First-principles data

| Crystal | Space group | observed | Functional | Remark | Formation enthalpy [eV/atom] |
|---|---|---|---|---|---|
| CoNi3Cu2Sn2 | Fmmm, No. 69 | - | DFT-r2SCAN | - | 0.0 |
| Hf2VS3Se3 | P3m1, No. 156 | - | r2SCAN+rVV10 | - | -1.4 |
| AuInTe4 | C2/m, No. 12 | - | DFT (LDA) | doubtful: it includes the strain energy of another functional's geometry | -0.1 |
| Sr2TeCl2 | P-3m1, No. 164 | - | DFT-PBEsol | - | -2.2 |
| SrCdSn | P63mc | - | r2SCAN+rVV10+SOC | - | -0.6 |
| Al7N2P5 | R3m | - | DFT-PBEsol | - | -0.6 |
| Pb3SnTi2O9 | P4mm | - | DFT-HSE06 | - | -2.0 |
| Mg4CuAl | I422, No. 97 | - | DFT-HSE06 | - | -0.1 |
| Zr4CuZn | P4/mmm, No. 123 | - | DFT-PBEsol | - | -0.2 |
| RbMgAsBr3Cl3 | P1 | - | r2SCAN+SOC | - | -1.5 |
| EuRhSi | P4/nmm, No. 129 | - | SevenNet-0 (machine-learned potential) | - | -0.9 |
| LiFeF4 | Cmmm, No. 65 | - | DFT-PBEsol | - | -2.4 |
| Ca3PbF8 | Pm-3m, No. 221 | - | DFT-r2SCAN | - | -3.8 |
| NbW3S8 | C2/m | - | r2SCAN+D3(BJ) | - | -0.8 |
| CaAl2Si2O8 | P-3 | CaAl2Si2O8 (P-1): formation enthalpy = -4223.7 kJ/mol, or -3.3674 eV/atom (298 K) | RPA@r2SCAN | - | -3.3 |
| Li2PdIn | F-43m | - | DFT-r2SCAN | - | -0.5 |
| SrCaMn4P4 | Cmmm, No. 65 | - | MACE-MPA-0 (machine-learned potential) | doubtful: it relaxed to a cell whose proportions differ from the given one's by over 8% | -0.8 |
| BeMg3Se4 | I-42m, No. 121 | - | PET-MAD-S 1.6 (machine-learned potential) | - | -1.3 |
| CoPtSi4 | R-3m, No. 166 | - | MS0 | - | -0.3 |
| MnRe2FeB4 | Pm | - | DFT-r2SCAN | - | -0.3 |
| Ag2PbS3 | Cmc21 | - | DFT (LDA) | - | -0.2 |
| Ti2Rh2SbAs | P-4m2 | - | DFT-HSE06 | - | -1.1 |
| Cd6Se3STe2 | C2 | - | r2SCAN+D4 | - | -0.7 |
| TiTe | Pnma, No. 62 | - | DFT-HSE06 | - | -0.8 |
| Sc3Y2GaN6 | P-6m2, No. 187 | - | DFT (LDA) | doubtful: it includes the strain energy of another functional's geometry | -1.7 |
| LuMgTi4Co6 | I4/mmm, No. 139 | - | PET-OMat-S (machine-learned potential) | - | -0.4 |
| SnGeSi2O8 | C2/m, No. 12 | - | LAK | - | -2.3 |
| CsBeBr3 | Cmc21 | - | PET-OMat-S+D3(BJ) (machine-learned potential) | doubtful: it relaxed to a cell whose proportions differ from the given one's by over 8% | -1.6 |
| BaSrHf2O6 | R3, No. 146 | - | DFT-PBEsol | - | -3.3 |
| Ga3AlP2As2 | Cmm2, No. 35 | - | DFT-r2SCAN | - | -0.5 |
| LuRhH6 | R-3m | - | PET-OMat-S (machine-learned potential) | - | -0.4 |
| InBi | P63mc | - | PET-OMat-S (machine-learned potential) | - | 0.0 |